Computed values

Crystal & Space group & Theory & Remark & Result \\
\hline
Ba7Cl2F12 & P-6 & DFT (r2SCAN) & - & calculated least direct gap 6.71 eV \\
Er2Si2O7 & C2/m & DFT (r2SCAN) & 4f levels left out & calculated least direct gap 5.44 eV \\
Pb2CoTeO6 & R-3 & r²SCAN+U & - & calculated least direct gap 2.70 eV; calculated band gap with spin-orbit coupling 2.56 eV \\
RuCuF₇ & Imma & DFT (r2SCAN) & - & calculated least direct gap 1.05 eV \\
BaO2 & Pnma & DFT (r2SCAN) & - & calculated least direct gap 4.06 eV \\
MgEuH₄ & Cmc2₁ & DFT (r2SCAN) & - & calculated least direct gap 0.46 eV \\
Si₂CN₄ & Aea2 & DFT (r2SCAN) & - & calculated least direct gap 4.96 eV \\
UP₄S₁₂ & I4₁/a & r²SCAN+rVV10 & - & calculated least direct gap 0.84 eV; calculated band gap with spin-orbit coupling 0.64 eV \\